crystal & symmetry & theory & net moment [μB per atom] \\
\hline
Cs₂YAcS₄ & P2/m & DFT-PBEsol & 0.00 \\